DFT results

Crystal & Theory & Remark & log10 k_uni (s⁻¹) in the high-pressure limit at 300 °C & log10 k_uni (s⁻¹) in the high-pressure limit at 400 °C \\
\hline
gas-phase reaction AlH2(SiH3) → AlH + SiH4 & transition-state theory on r2SCAN-D4//PBE0-D3(BJ) & not checked against measurements & -2.7 & -0.5 \\